formula; space group; theory; NN Pd–Zn separation [Å]; NN Pt–Zn separation [Å]; NN Pt–Pt separation [Å]
Pd4Pt3Zn2; C2/m; DFT (r2SCAN); 2.66; 2.68; 2.70